Calculated properties

TiSi2 (Fddd), vacancies created by randomly removing Ti atoms, 11.9 per 100 lattice sites, or 36% of the Ti sites, atoms at rest, averaged over directions by r2SCAN + Kubo-Greenwood on PBEsol geometries (remark: not checked against measurements) -> ρ_res 130 micro-ohm cm, ρ_res/c (c = defect concentration) 11 μΩ cm per % of sites
cubic BN, v_B, charge -1, spin 1, about Cs symmetry by r2SCAN on HSE06 geometries -> spin population summed over all B atoms -0.05 electrons, spin population summed over all N atoms 2.05 electrons